{"formula": "Mn₄Co₃Ni", "sg": "P4/mmm, No. 123", "xc": "PET-OMat-S (machine-learned potential)", "incompressibility [GPa]": 162}
{"formula": "Co₂Ni₂GeSi", "sg": "P4/mmm, No. 123", "xc": "MACE-MPA-0 (machine-learned potential)", "incompressibility [GPa]": 166}